r²SCAN+rVV10 gives Cd3MgS4 (space group P-43m) a formation energy of -1.0 eV per atom. r²SCAN+U predicts that a configurationally random alloy of Ba5V2.5Cr2.5O14 (space group P-3m1) (remark: The cell didn't keep the structure that is given, since the atoms of one kind of site moved 0.15 Å together, so its values are those of a distorted form) has a formation energy of -2.8 eV per atom. r2SCAN predicts that a random alloy of Cu2HgSiSe2.5S1.5 (space group Pmn21) has a formation energy of -0.4 eV per atom. r²SCAN+rVV10 predicts that GeMnTe4 (space group P2/m) has a formation energy of -0.2 eV per atom. r2SCAN gives a configurationally random alloy of Sc0.5Mn0.5S (space group Fm-3m) a formation energy of -1.6 eV per atom. r2SCAN predicts that BaIrP (space group P213) has a formation energy of -1.1 eV per atom. r²SCAN+rVV10 predicts that BiIn3S6 (space group P21/m) has a formation energy of -0.7 eV per atom. r²SCAN+rVV10 gives MnSbSe4 (space group P2/m) a formation energy of -0.4 eV per atom. r2SCAN gives AlCTi2 MAX phase (space group P63/mmc) a formation energy of -0.8 eV per atom. r2SCAN predicts that Mo2C (space group Pnnm) has a formation energy of -0.1 eV per atom. As measured, Mo2C (phase not stated) has a formation enthalpy of -10.9 kcal/mol (298 K). r²SCAN+rVV10 gives AgAlHg2Se4 (space group I-42m) a formation energy of -0.5 eV per atom. r2SCAN gives a random alloy of Co2MnSi0.75Sn0.25 (space group Fm-3m) a formation energy of -0.4 eV per atom.